optB88-vdW//rev-vdW-DF2 predicts that splitting of Al(CH3)3* into Al(CH3)2* and CH3* on the (110) face of molybdenum with preadsorbed fluorine at 7.1 × 10¹⁴ cm⁻² (1.12 nm² cell) (remark: the same calculation in rev-vdW-DF2 missed its lab check on clean surfaces' barriers; the layer rearranges into a higher form than its reference, and a lower one may exist; no saddle, as the path falls straight to the products) has a ΔE_max of the proposed path vs. adsorbed reactant of 0.07 eV and a highest energy on the proposed pathway, relative to the vapour-phase reactant of -1.28 eV.
transition-state theory on r2SCAN+rVV10 gives the reaction Si-C + HF → Si-F + H-C of one molecule with one Si-C bond in a-SiCN:H (39 at.% H, Si36N22C28H54) (at one 1.85 Å bond picked as typical, with the attacked Si bonded to 1 H, 1 N and 2 C, and the leaving C to 1 H and 3 Si at angles of 106°, 110° and 116° to the bond) (remark: not checked against measurements; the glass is a bond-switching model; may be several orders of magnitude too high; no tunnelling or back reaction) a log10 of the first-order rate constant in s⁻¹ at 25 °C for a molecule adjacent to the bond of -27.1 and a log₁₀ of the pseudo-first-order rate constant per bond in s⁻¹, in equilibrium with gas at 1 bar and 25 °C of -27.1.
HISS gives a vacancy of Zn in InGaZnO4 (P2/m) (with its cations ordered, net spin 0 μB at charge 0 and 1 μB at charge -1, in a metastable form at charge 0) (remark: one charge is never the lowest (negative U); may be a broken-symmetry spin state; the carrier changes its orbital on the way; from an extrapolated curve; such barriers missed their lab check, and real ones can be far lower) a height of the crossing point above the initial-state minimum in the configuration coordinate diagram, hole capture at q = -1 of 0.00 eV.
rev-vdW-DF2//r2SCAN+rVV10 gives the reaction Hf(OiPr)4 → C12H27HfO4* + H* (by C-H scission; Hf(OiPr)4 = tetraisopropoxohafnium) at a full inhibitor layer of butanethiol (bound by BuSH → C4H9S* + ½ H2; 6.1 per nm²) on clean Cu(111) surface (1.48 nm² cell) (remark: not checked against measurements; a surface atom is drawn up, over an unknown barrier; from a constrained structure, not a true saddle) a ΔE_TS (vs. separated reactants) of 3.04 eV, a reaction barrier from the adsorbed state of 3.68 eV and a ΔE_TS = E_TS(with inhibitor) − E_TS(without inhibitor), best site on each surface of 3.44 eV.
ωB97M-V//ωB97X-D3(BJ) gives the gas-phase ion-pair formation e⁻ + GaH(OtBu) → GaH⁻ + OtBu⁺ (rearranged) + e⁻ (remark: not checked against measurements) a 0 K thermochemical threshold energy of 8.10 eV.
r2SCAN + T-matrix and Boltzmann transport predicts that Cu on B's site in zinc-blende BAs (charge -2, no free-carrier scattering) (remark: this method missed its lab check on dopants that give free carriers) has a threshold defect concentration (10% decrease in lattice thermal conductivity κ_lat, 300 K) of 4.7e+17 per cm³ and a threshold defect concentration (50% decrease in lattice thermal conductivity κ_lat, 300 K) of 5.2e+18 per cm³.
optB88-vdW//rev-vdW-DF2 gives the reaction Cu(hfac)(cod)* + H* → Cu(cod)* + Hhfac* on Al-terminated θ-CuAl2(001) (Hhfac: hexafluoroacetylacetone (enol), cod: 1,5-cyclooctadiene, hfac: hexafluoroacetylacetonate) (remark: the same calculation in rev-vdW-DF2 missed its lab check; a bond is so stretched that an adsorbate may be little more than its pieces; the barrier may be far too high, as the path may not begin at the reactant's lowest pose; only an estimate, as no saddle converged) an E_TS − E_IS, with the reactants adsorbed separately as the initial state of 0.95 eV.
RPBE on r2SCAN geometries gives Si diffusing by the vacancy mechanism in ditantalum nitride (P-31m, trigonal) (on Ta's site, paired with a vacancy of Ta) (remark: not checked against measurements; activation energies built on it missed their lab check) a migration barrier in all three dimensions of 3.38 eV and a maximum saddle-point energy of the dopant-moving jumps, with the lowest dopant–vacancy pair as zero of 3.38 eV.
one-shot HSE06 on r2SCAN+rVV10 orbitals and geometries predicts that a free-standing (101) slab of tetragonal (P42/nmc) HfO2 with 5 cation layers (indexed on a 3.6 × 3.6 × 5.2 Å cell, with 4 × (O added as a peroxide) on each face per 45 Å² cell) (remark: not checked against measurements; the film left that phase as it relaxed, and what it became depends on the search) has a slab energy in excess of the bulk crystal and free O2 at 0 K, divided by the total area of both surfaces of 2.045 J/m², a ΔE vs. bulk m-phase (P21/c) and free O2 at 0 K of 726.2 meV per cation and an energy of the peroxide-bearing film minus that of the bare film and the O2 consumed, per added O of 0.588 eV.
PBE0-D3(BJ)//ωB97X-D3(BJ) predicts that the gas-phase dissociative ionization e⁻ + InMe(OMe)2 → InMe(OMe) + OCH3⁺ (rearranged) + 2 e⁻ (remark: not checked against measurements) has a 0 K thermochemical threshold energy of 10.22 eV.
DLPNO-CCSD(T)/CBS//B3LYP-D4 plus ωB97M-V/SMD solvation predicts that the removal of residual Cl from SiO2 via Si–Cl cleavage by OH⁻(aq) in the cluster model Si(OSiH3)(OH)2-Cl (3 further explicit waters, etchant at 1 mol/L, direct path with no adduct) (remark: this method missed its lab check) has a ΔG of the reactant complex vs. separated reactants (25 °C) of -29.5 kJ mol⁻¹, a Gibbs energy of activation Δ‡G at 25 °C referenced to the separated reactants (Si–O bond making, Si–Cl bond breaking) of 22.4 kJ mol⁻¹ and a ΔG(separated reactants → product complex) at 25 °C of -118.1 kJ mol⁻¹.
r2SCAN+rVV10 gives a surface O atom (bonded to H and Ti; accepting an H bond from O, donating an H bond to O; 0.1 Å below the surface's top heavy atom; O-Ti 1.77 Å; one of 3 alike) of hydroxylated anatase TiO2(001), with 4.7 terminal OH per nm² (remark: the real surface's full reconstruction is left out) an O–H bond length of 1.00 Å, a length of the hydrogen bond donated to oxygen, measured between H and the acceptor of 1.57 Å and a H···A distance as acceptor A in O–H···A of 2.25 Å.
RPBE//rev-vdW-DF2 gives Al(C2H5)3* dissociation into Al(C2H5)2* and C2H5* on the Al/Ni-terminated NiAl(110) surface (remark: the reactant is unbound in this method, so this means little) a reaction barrier measured from the adsorbed reactant of 0.26 eV.
PBEsol ΔSCF on r2SCAN geometries gives N_Se–P_Se in 2H-tungsten diselenide (P63/mmc, hexagonal) (2H polytype, at the measured lattice, charge 0, atom: P with 3 W at 2.40 to 2.43 Å, part of the defect) (remark: such values missed their lab check, which had only other elements) a P 2p BE shift referenced to the phosphorus-on-selenium defect with charge -1 of 0.38 eV.
rev-vdW-DF2 with HSE06 band edges gives Si_i in boron carbide (Cm, monoclinic) (with the pure elements as reservoirs) (remark: a lower state may be missing; the guest may have taken a host atom's site; not checked against measurements) a formation energy ΔE_f with the Fermi level at the center of the bandgap of 5.80 eV and a stable charge state q at midgap E_F of 0.00 e.
r2SCAN gives Ir_i in iridium monosilicide (Pnma, orthorhombic) (remark: this method missed its lab check on diffusion in compounds; the perfect crystal would probably distort at 0 K; a lower path may exist; the crystal distorts easily, so it may depend on the cell) a migration barrier along the a axis of 2.18 eV and a migration energy along the c axis of 2.18 eV.